Simulation summary

NaTl4In5Se10 in I4/m by r²SCAN+rVV10 => magnetic moment per atom 0.00 μ_B/atom
In2TeSe4 in I4/m by HSE06 hybrid DFT => calculated minimum direct band gap 2.21 eV, bandgap calculated with spin–orbit coupling (SOC) 2.04 eV
Cd(OH)Cl in P63mc by r²SCAN+rVV10 => magnetic moment per atom 0.00 μ_B/atom
wurtzite BP in P63mc by r2SCAN meta-GGA => heat of formation -0.47 eV/atom; vs lab value: BP (phase not stated): formation enthalpy -27.6 kcal/mol (298 K, crystalline, fluorine bomb calorimetry)
Mo5Al13 in C2/m by r2SCAN meta-GGA => heat of formation -0.35 eV/atom
Ag3TaS4 in P-43m by r2SCAN meta-GGA => heat of formation -0.58 eV/atom
HfTa2B6 in P6/mmm by GGA-PBEsol => cell volume per atom 9.2 A^3/atom
C11b MoGe2, (110) slab, slab: large by r2SCAN meta-GGA => E_ads(C) from r2SCAN 2.79 eV, E_ads(O) from r2SCAN -0.56 eV, difference in adsorption energies (C minus O) at the r²SCAN level 3.34 eV
SmAgTiO4 in P-421m by r2SCAN meta-GGA (remark: 4f levels left out) => calculated electronic band gap 1.77 eV
KLaFe4Co2 in Amm2 by r2SCAN meta-GGA (remark: the magnetic order is undecided) => largest local moment 2.89 Bohr magnetons, saturation magnetisation μ_0M_s 1.07 T, magnitude of the spin polarization at the Fermi level 54 %, magnetic energy difference ΔE = E_other − E_FM (lowest-energy other order) 0.0 meV per magnetic atom
Ba3AgCdS3F3 in Pmmn by r2SCAN meta-GGA => calculated electronic band gap 2.06 eV
AcO in R-3m by r²SCAN+rVV10 => heat of formation -2.95 eV/atom
Hf2ZrOs4Ir2Al2Si in P-3m1, (10-13) surface by r2SCAN meta-GGA => surface energy per unit area 2.62 J m-2
Sr3Y2Mo3O6N6 in Ia-3, (110) slab by r2SCAN meta-GGA (remark: perhaps lowered by a distortion) => surface energy per unit area 1.39 J m-2
LiCuZnTe2 in P3m1, (11-20) slab by r2SCAN meta-GGA => surface energy per unit area 0.28 J m-2
RbW2O6 in Cmmm by HSE06 hybrid DFT => crystal density 6.87 g/cm³, energy relative to competing phases 50 meV atom⁻¹
Hf3SnN2 in P63/mmc, (10-10) surface by r2SCAN meta-GGA => surface energy per unit area 1.59 J m-2
Mn2B in Cmcm by r2SCAN meta-GGA => magnetic moment per atom 0.00 μ_B/atom
ScNi4As2 in Cmmm by r2SCAN meta-GGA => bulk modulus K 142 GPa
BeGa2Al2O7 in P21 by r2SCAN meta-GGA => calculated electronic band gap 4.86 eV
Bi5Se8 in R-3m by r²SCAN+rVV10 (remark: the magnetic order is undecided) => largest local moment 0.10 Bohr magnetons, saturation magnetisation μ_0M_s 0.01 T, magnitude of the spin polarization at the Fermi level 14 %
AgBe6Au11O24 in C2/m by r²SCAN+rVV10 => magnetic moment per atom 0.00 μ_B/atom
CaZn3Al2 in P63/mmc by r2SCAN meta-GGA => crystal density 4.46 g/cm³, atomisation energy per atom 2.46 eV/atom, total density of states (TDOS) at E_F 0.334 per eV per atom
AlTiTaO6 in P42nm by r2SCAN meta-GGA => cell volume per atom 10.3 A^3/atom